When Cd at the In position (Cd_In) in In₂Ga₅P₇ in Imm2, no. 44 (substitution level 1/4) is calculated with PET-OMat-S (machine-learned potential), the ΔE_sub is 0.70 eV.

When the (110) surface of Y2ScInN4 in P4mm (7.1 Å film) is calculated with PBEsol, the CBM depth below vacuum is 2.52 eV.

Experiment gives ZnS (phase not stated) an ionisation energy of 7.5 eV (photothreshold). We ran r2SCAN on a (10-10) slab of 6H-zinc(II) sulfide in P6₃mc, no. 186 (7.8 Å thin film) and found that its ionization potential (IP) is 5.31 eV.

We ran PBEsol on the (11-20) surface of Al2Ni in P-3m1 (7.0 Å film) and found that its average nearest-neighbour interatomic distance is 2.388 Å, its film thickness (nucleus to nucleus) is 5.660 Å and its separation of the closest pair of atoms is 2.328 Å.

When a (10-10) slab of MgCd₂Zn₃O₆ (approximately 10 Å in thickness, {11-20}-oriented in the parent hexagonal frame, germanium in place of the outermost cadmium) is calculated with r2SCAN, the ionization potential (IP) is 5.90 eV.

We ran PBEsol on the (100) surface of PtPdGeSi in Pmn21 (7.1 Å film) and found that its average nearest-neighbour interatomic distance is 2.405 Å, its film thickness (nucleus to nucleus) is 5.493 Å and its separation of the closest pair of atoms is 2.337 Å.

We ran RPBE on a (110) slab of rubidium auride in Pm-3m, no. 221 (11.9 Å thin film) and found that its ionization potential (IP) is 3.44 eV.

We ran PBEsol on a (11-20) slab of wurtzite tin monocarbide in P6₃mc, no. 186 (hydrogen-terminated film, 3.5 Å thick) and found that its CBM depth below vacuum is 1.65 eV.

When a neutral Te monovacancy (V_Te) in a sheet of HfSTe (+2.4% in-plane biaxial strain, 36-atom supercell) is calculated with PBEsol (remark: doubtful), the work function is 4.55 eV.

We ran AM05 on Ni4GeSi in Pmn21 and found that its density of states N(E) averaged over approximately EF ± 0.4 eV is 0.442 states/eV per atom.

We ran r2SCAN on a neutral Zr vacancy in ZrTi3O8 in Cmmm (48-atom cell, from the pure elements) (remark: doubtful) and found that its formation energy E_f is 16.84 eV.

When a (100) slab of Ga₂PAs in P-4m2, no. 115 (5.9 Å thin film) is calculated with PET-OMat-S (machine-learned potential), the γ_surf is 0.67 J m⁻².